Computed values

monoclinic Ag₂Y₂SeS₃ (space group Cm, monoclinic) by r2SCAN → bulk elastic modulus 68 GPa
Pd2Ga (space group Pnma) by r2SCAN → bulk elastic modulus 166 GPa